r2SCAN+U predicts that kotoite-type Co3(BO3)2 has a C11 of 301 GPa, a C12 of 114 GPa, a C13 of 102 GPa, a C22 of 230 GPa, a C23 of 84.8 GPa and a C33 of 264 GPa.